First-principles data

| Formula | Space group | Method | Electron-phonon coupling λ |
|---|---|---|---|
| BaAuInSb | Cmcm | linear response in PBEsol | 0.75 |